Simulation summary

With r2SCAN's bands fitted to HSE06's (with spin-orbit coupling), we obtain for monoclinic Cu2CdSiTe2Se2 (C2, No. 5) (temperature: 300, bands: hse06, carriers: holes, doping: 19) a HSE06+SOC band gap of the bands used of 1.23 eV. Calculations on cubic Rb2Sn2S3 (I213, No. 199) with r2SCAN's bands fitted to HSE06's (with spin-orbit coupling) yield a HSE06+SOC band gap of the bands used of 1.42 eV. Calculations on chalcopyrite CdSnP2 (I-42d) with r2SCAN's bands fitted to HSE06's (with spin-orbit coupling) yield a HSE06+SOC band gap of the bands used of 1.41 eV. Calculations on tetragonal BaSe2S (P-421m, No. 113) with r2SCAN's bands fitted to HSE06's (with spin-orbit coupling) yield a HSE06+SOC band gap of the bands used of 1.86 eV. With r2SCAN's bands fitted to HSE06's (with spin-orbit coupling), we obtain for rhombohedral CdInSbTe (R3m, No. 160) a HSE06+SOC band gap of the bands used of 0.54 eV. Calculations on Ba2GaGeP (P21/m) with r2SCAN's bands fitted to HSE06's (with spin-orbit coupling) yield a HSE06+SOC band gap of the bands used of 0.41 eV. With r2SCAN's bands fitted to HSE06's (with spin-orbit coupling), we obtain for RbGe3As3 (Pnma) a HSE06+SOC band gap of the bands used of 1.57 eV. With r2SCAN's bands fitted to HSE06's (with spin-orbit coupling), we obtain for orthorhombic ZnAlON (Pmc21, No. 26) a HSE06+SOC band gap of the bands used of 2.51 eV.